Calculated properties

formula & space group & method & result \\
\hline
ZnB9N & R-3m & r2SCAN & elastic modulus c11 460 GPa; elastic modulus c12 104 GPa; elastic modulus c13 118 GPa; elastic modulus c33 365 GPa; elastic modulus c44 170 GPa; elastic modulus c14 -31.2 GPa \\
Sr3NiScO6 & C2/c & r2SCAN+U & elastic modulus c11 227 GPa; elastic modulus c12 72.8 GPa; elastic modulus c13 88.8 GPa; elastic modulus c22 211 GPa; elastic modulus c23 61.4 GPa; elastic modulus c33 218 GPa \\
CaRu6As4 & P-6m2 & r2SCAN & elastic modulus c11 337 GPa; elastic modulus c12 137 GPa; elastic modulus c13 153 GPa; elastic modulus c33 290 GPa; elastic modulus c44 103 GPa \\
Co6AlGe & P4/mmm & r2SCAN & elastic modulus c11 189 GPa; elastic modulus c12 142 GPa; elastic modulus c13 147 GPa; elastic modulus c33 206 GPa; elastic modulus c44 130 GPa; elastic modulus c66 132 GPa \\
Hf2Ir6B & Fm-3m & r2SCAN & elastic modulus c11 496 GPa; elastic modulus c12 201 GPa; elastic modulus c44 172 GPa \\
Zr3BiN & Cmcm & r2SCAN & elastic modulus c44 49.5 GPa; elastic modulus c55 79.0 GPa; elastic modulus c66 95.2 GPa \\
Ba2Mn2Bi2O & P6_3/mmc & r2SCAN+rVV10 & elastic modulus c11 81.0 GPa; elastic modulus c12 35.9 GPa; elastic modulus c13 26.1 GPa; elastic modulus c33 68.0 GPa; elastic modulus c44 34.6 GPa \\
BaAg2HfF8 & P2/m & r2SCAN & elastic modulus c44 9.5 GPa; elastic modulus c55 12.9 GPa; elastic modulus c66 12.6 GPa; elastic modulus c15 -8.4 GPa; elastic modulus c25 -7.1 GPa; elastic modulus c35 -13.2 GPa \\
SrCoRuP2 & I-4m2 & r2SCAN & elastic modulus c11 235 GPa; elastic modulus c12 83.4 GPa; elastic modulus c13 56.5 GPa; elastic modulus c33 118 GPa; elastic modulus c44 33.7 GPa; elastic modulus c66 111 GPa \\
AuIrSe4 & P2/m & r2SCAN & elastic modulus c11 83.2 GPa; elastic modulus c12 42.9 GPa; elastic modulus c13 13.2 GPa; elastic modulus c22 175 GPa; elastic modulus c23 33.6 GPa; elastic modulus c33 94.3 GPa \\
Na2ZrGe2O7 & P-1 & r2SCAN & elastic modulus c11 165 GPa; elastic modulus c12 67.2 GPa; elastic modulus c13 40.3 GPa; elastic modulus c22 121 GPa; elastic modulus c23 44.5 GPa; elastic modulus c33 139 GPa \\
C12H12Cl4CuN2 & P-1 & r2SCAN+rVV10 & elastic modulus c11 21.0 GPa; elastic modulus c12 8.5 GPa; elastic modulus c13 12.4 GPa; elastic modulus c22 84.8 GPa; elastic modulus c23 27.0 GPa; elastic modulus c33 26.8 GPa \\